Within LDA, CrB-type NiZr is found to have a density of states within about 0.2 eV of the Fermi level of 0.714 states/eV per atom and a mean Fermi velocity of 3.055 10⁵ m/s.
The (100) surface of orthorhombic FeCo [Cmmm] (film thickness 8.3 Å) was studied in WC, where its density of states within about 0.2 eV of the Fermi level equals 1.044 states/eV per atom, its spin polarisation near the Fermi level equals -72.36 % and its largest spin moment on one atom equals 2.784 μB.
The (10-10) surface of hexagonal AlAu$_2$Mg [P6$_3$/mmc] (film thickness 3.8 Å) was studied in PBE, where its density of states within about 0.2 eV of the Fermi level equals 0.390 states/eV per atom.
Within LDA, the (001) surface of V2Cl [C222] (11.5 Å film) is found to have a density of states within about 0.2 eV of the Fermi level of 1.728 states/eV per atom.
Within PBE, RuCuAl4 [R-3m] is found to have a density of states within about 0.2 eV of the Fermi level of 0.366 states/eV per atom.
The (11-20) surface of trigonal ordered W$_{0.5}$Mo$_{0.5}$N [P3m1] (film thickness 7.0 Å) was studied in LDA, where its density of states within about 0.2 eV of the Fermi level equals 0.566 states/eV per atom.
Within RPBE+D3, the (001) surface of CrB-type PbBa [Cmcm] (film thickness 14.4 Å) is found to have a density of states within about 0.2 eV of the Fermi level of 0.550 states/eV per atom.
Mg2ZnPd [Fm-3m] was studied in r2SCAN, where its density of states within about 0.2 eV of the Fermi level equals 0.289 states/eV per atom and its mean Fermi velocity equals 11.67 10⁵ m/s.